## tetragonal BaMgCu [P4/nmm], neutral Cu vacancy (VCu), 24-atom simulation cell, with respect to the elemental phases
GGA-PBEsol results
energy of formation: 0.22 eV

## monoclinic Hg4TeSO8 [P2]
rev-vdW-DF2 results
calculated lowest direct bandgap: 1.374 eV

## tetragonal CdGa2SiAs4 [I-42m]
PBEsol0 results
average volume per atom: 22.7 Å³ per atom

## Ca3Bi3As2PSe2S [P1]
HSE06 results
density: 5.878 g/cm^3
⟨dNN⟩: 2.814 angstrom
length of lattice vector a: 7.214 angstrom
cell length b: 7.216 angstrom
unit-cell edge length c: 7.405 angstrom
mean bond length at the S site for 6-fold coordination: 2.975 angstrom

## orthorhombic CoNi5 [Cmmm]
optB88-vdW results
remark: doubtful: it includes the strain energy of another functional's geometry
enthalpy of formation: 0.00 eV per atom

## ZrNi2Cu [I4/mmm]
GGA-PBEsol results
calculated band gap Eg: 0.00 eV

## ScZr4Ni5Sn5 [R3m]
r2SCAN+rVV10 results
density of electronic states g(E) within roughly 0.4 eV on either side of the Fermi level: 0.484 states/eV per atom

## tetragonal FeAuZn [P4/nmm]
GGA-PBEsol results
minimum optical phonon frequency ω_min at the Γ point (imaginary modes negative): 56.30 1/cm

## Ba2Pt2InSnGe4 [P4mm]
MACE-MPA-0 (machine-learned potential) results
average volume per atom: 24.0 Å³ per atom

## trigonal Ta4WC2N3 [P3m1], neutral N vacancy (VN) (site 3 of 3), 40-atom simulation cell, with respect to the elemental phases
r²SCAN results
energy of formation: 4.57 eV

## orthorhombic TiCo(0 1 0) [Pnma], 8.1 Å thick layer
SevenNet-l3i5 (machine-learned potential) results
surface energy γ: 1.72 J m-2

## Sr2Pd2Si3Ge3 [C2]
TPSS results
density of electronic states g(E) within roughly 0.4 eV on either side of the Fermi level: 0.342 states/eV per atom

## WMo3Se7Te [P3m1], Bi substituting for W, 1 in 4
DSH results
remark: doubtful
M_tot per cell: 1 Bohr magnetons

## tetragonal RbMgBi [P4/nmm], neutral Rb vacancy (VRb), 24-atom simulation cell, with respect to the elemental phases
HSE06 results
remark: doubtful: it includes the strain energy of another functional's geometry
energy of formation: 1.84 eV

## monoclinic VMo4(0 0 1) [C2/m], 10.7 Å thick layer
GGA-PBEsol results
work function Φ: 3.96 eV

## rhombohedral ZrTi3C3N [R3m], neutral Zr vacancy (VZr), 32-atom simulation cell
GGA-PBEsol results
density of electronic states g(E) within roughly 0.4 eV on either side of the Fermi level: 0.223 states/eV per atom

## ZnIn2Se4, sheet
HSE06 results
calculated occupied-unoccupied gap: 0.346 eV

## CaAg2Ga [R-3m], (10-10) surface, 3.9 Å film
GGA-PBEsol results
density of electronic states g(E) within roughly 0.2 eV on either side of the Fermi level: 0.518 states/eV per atom

## orthorhombic Rb2CuAgHfTe4 [C222]
MN15 results
remark: doubtful: it includes the strain energy of another functional's geometry
ΔH_mix relative to Rb2Cu2HfTe4 (C222) and Rb2Ag2HfTe4 (C222): -0.498 meV per atom

## trigonal Mg2NiO3(11-20) [P-3m1], 4.5 Å thick layer
HSE06 results
remark: doubtful: the run may have ended in a false, metastable or unconverged electronic or spin state
calculated band gap Eg: 0.68 eV

## orthorhombic Cd2HgS3(0 1 0) [Cmc21], 10.8 Å thick layer
N12-SX results
ionization energy: 6.21 eV

## orthorhombic Fe3Co3Ga2 [Pmmm]
vdW-DF results
density of electronic states g(E) within roughly 0.4 eV on either side of the Fermi level: 0.773 states/eV per atom
spin polarization near the Fermi level: -29.34 %
maximum local spin moment: 2.721 Bohr magnetons

## TaMoFe4 [F-43m], neutral Fe-on-Ta antisite, 24-atom cell, from the pure elements
r²SCAN results
remark: doubtful
energy of formation: 1.17 eV

## tetragonal NbAgGa2 [P4/mmm], Al-on-Ga substitution (AlGa), 1-in-16 replacement
r²SCAN results
substitution energy E_sub: -0.15 eV